Calculations on N3S3F3 in R-3 with r2SCAN+rVV10 yield an incompressibility of 14 GPa.
With r²SCAN, we obtain for rhombohedral Sn4SbTe2 in #166 a magnetic moment per atom of 0.00 μ_B/atom.